Simulation summary

Compound  Space group  Functional  Remark  E$_{f}$ [eV atom⁻¹]
ordered Pd$_{2}$Si$_{0.5}$Ge$_{0.5}$  P$\bar{6}$m2  WC  doubtful: it includes the strain energy of another functional's geometry  -0.48